Pd6GaSn2 (space group P-62m) by r2SCAN → electrons per atom (filled shells, Sn 5s) 1.3, band centre from the Fermi level (filled shells, Sn 5s) -8.02 eV, electrons per atom (filled shells, Sn 5p) 2.6, band centre from the Fermi level (filled shells, Sn 5p) -3.74 eV
Li2AgPbF8 (space group Cmmm) by r2SCAN → calculated band gap 1.3 eV